Simulation summary

Task: estimate the v2-sregTM result for CoCuAl3 [I4mm] (on the lattice of RuCuAl3).
Answer: electronic DOS in a window of about ±0.2 eV centered on the Fermi energy 0.298 states/eV per atom, degree of spin polarisation around EF -33.40 % and largest atomic spin magnetic moment 0.944 μ_B

Q: What does r2SCAN give for Ti3Co2PtSi3 [Cm]?
A: The formation energy from the elements is -0.5 eV/atom.

Task: estimate the HSE06 result for HgCdSSe [Cm].
Answer: atomic volume 28 Å^3/atom

Task: estimate the r2SCAN result for CaTaNO2 [Imma].
Answer: formation energy from the elements -2.6 eV/atom

Q: What does r2SCAN-L give for GeSi7C2 [Imm2] (+2.25% shear strain between [010] and [001])?
A: The calculated band gap Eg is 0.0 eV.

Q: What does SevenNet-0 (machine-learned potential) give for Ag2F4O2Ru [C2/m, #12]?
A: The atomic volume is 17 Å^3/atom.

Q: What does BEEF-vdW give for CrMgRu2Zn [Pmmn, #59]?
A: The calculated band gap Eg is 0.0 eV.

Q: What does rev-vdW-DF2 give for ZrMo3S5Te3 [P3m1]?
A: The atomic volume is 21 Å^3/atom.

Q: What does HISS give for AsPd2Te3 [P-3m1, #164]?
A: The electronic DOS in a window of about ±0.4 eV centered on the Fermi energy is 0.303 states/eV per atom.

Q: What does rVV10 give for C23H11F5Se2S2 [P-1]?
A: The calculated smallest valence-to-conduction band gap at the same k-point is 1.480 eV.

Q: What does optPBE-vdW give for EuCu [P63/mmc]?
A: The electronic DOS in a window of about ±0.2 eV centered on the Fermi energy is 1.581 states/eV per atom, the degree of spin polarisation around EF is 68.40 % and the largest atomic spin magnetic moment is 6.647 μ_B.

Task: estimate the SevenNet-0 (machine-learned potential) result for CrFe2Ni5 [I4/mmm] (-1% biaxial strain in the (001) plane).
Answer: ΔE vs. the undeformed cell 1.111 meV/atom and mean in-plane stress (negative in compression) -1.657 GPa